Computed values

PBE gives orthorhombic MnSr2Ge3 (Pnnm) a cell volume per atom of 24.6 A^3/atom.